Calculated properties

1. CoMnRuV (#216), (1 1 0) surface, thickness t = 4.1 Å: DFT (r2SCAN) (remark: doubtful) average nearest-neighbor distance 2.447 Å, film thickness (nucleus to nucleus) 2.828 Å, shortest nearest-neighbor distance 2.378 Å
2. B4NP2As (Cm), (010) surface, 7.6 Å film: DFT (r2SCAN) average nearest-neighbor distance 1.761 Å, film thickness (nucleus to nucleus) 7.006 Å, shortest nearest-neighbor distance 1.429 Å
3. MoP$_{2}$V (#164), (10-10) surface, thickness t = 8.1 Å: DFT (r2SCAN) average nearest-neighbor distance 2.343 Å, film thickness (nucleus to nucleus) 7.362 Å, shortest nearest-neighbor distance 2.274 Å
4. PtBiS (P213), (001) surface, 12.6 Å film: DFT (r2SCAN) average nearest-neighbor distance 2.525 Å, film thickness (nucleus to nucleus) 11.30 Å, shortest nearest-neighbor distance 2.393 Å
5. FeB-type TiSi (Pnma), (110) surface, 7.9 Å film: DFT (r2SCAN) average nearest-neighbor distance 2.440 Å, film thickness (nucleus to nucleus) 6.864 Å, shortest nearest-neighbor distance 2.350 Å
6. In$_{2}$SSe (#31), nanosheet, N = 2 layers: HSE06+D3 average nearest-neighbor distance 2.550 Å, geometric thickness (center to center of the outermost atoms) 13.90 Å, average interlayer distance d 8.502 Å
7. AlCa$_{2}$F$_{8}$, (100) slab, thickness t ≈ 13 Å (ordered-cell indices), Mg substitution at the outermost Ca sites: DFT-PBEsol average nearest-neighbor distance 1.923 Å, geometric thickness (center to center of the outermost atoms) 11.25 Å, distance from a substituent to the closest unsubstituted atom of the slab 1.869 Å
8. InPtZnZr, (110) slab, around 9 angstroms thick, outermost indium swapped out for aluminum: DFT-PBEsol average nearest-neighbor distance 2.649 Å, geometric thickness (center to center of the outermost atoms) 7.953 Å, distance from a substituent to the closest unsubstituted atom of the slab 2.624 Å